{"formula": "Zr4AlC2", "sg": "Cmcm", "case": "(023) surface", "xc": "r2SCAN", "surface energy σ [J/m2]": 1.93}
{"formula": "IrGe", "sg": "Pnma", "case": "(011) surface", "xc": "r2SCAN", "surface energy σ [J/m2]": 1.43}
{"formula": "CoFe7Si4O16", "sg": "Pc", "xc": "r²SCAN+U", "bulk modulus [GPa]": 140}
{"formula": "Ti8CaO6", "sg": "P2/m", "xc": "r2SCAN", "shear elastic modulus [GPa]": 106, "elastic modulus (E) [GPa]": 260}
{"formula": "Ag2Pt", "sg": "P-3m1", "xc": "r2SCAN", "calculated band gap [eV]": 0.00}
{"formula": "α-WB", "sg": "I41/amd", "case": "(112) surface", "xc": "r2SCAN", "surface energy σ [J/m2]": 2.43}
{"formula": "Ti5CN4", "sg": "I4/m", "xc": "r2SCAN", "E_f [eV/atom]": -1.77}
{"formula": "TiSi2N4", "sg": "P-3m1", "case": "(0001) surface", "xc": "r²SCAN+rVV10", "EA (semi-local DFT) [eV]": 5.33, "ionization potential (semilocal DFT) [eV]": 6.22}
{"formula": "Ga6Rh7La4", "sg": "Im-3m", "case": "(100) slab", "xc": "r2SCAN", "surface energy σ [J/m2]": 1.34}
{"formula": "Hg5Pd2", "sg": "Ibam", "xc": "r2SCAN", "E_f [eV/atom]": -0.04}
{"formula": "InKGe4Se10", "sg": "I-4", "xc": "HSE06", "calculated minimum direct band gap [eV]": 2.89, "calculated band gap including spin-orbit coupling [eV]": 2.62}
{"formula": "Dy2Cs2SeS3", "sg": "R-3m", "xc": "r²SCAN+rVV10", "bulk modulus [GPa]": 46}